{"compound": "hexagonal Ni₅Np", "space_group": "P6/mmm", "method": "r²SCAN", "net spin moment [μB per atom]": 0.30}
{"compound": "hexagonal O₂RbSc", "space_group": "P6₃/mmc", "method": "G0W0 with spin-orbit coupling", "theoretical E_gap [eV]": 5.89}
{"compound": "Fe3Cr8S16", "space_group": "C2/m", "method": "r²SCAN", "net spin moment [μB per atom]": 0.37}
{"compound": "baddeleyite (O₂Zr)", "method": "r2SCANh", "net spin moment [μB per atom]": 0.00}